First-principles data

With DFT (r2SCAN), we obtain for boundary diffusion of Sc in hcp Ru along the (10-12)[1-210] symmetric tilt boundary (remark: this method missed its lab check) a ΔE_sub of Sc relative to the most stable Sc state there of 0.00 eV and an energy of the Sc_Ru–V_Ru pair relative to the most stable Sc state there of 1.17 eV.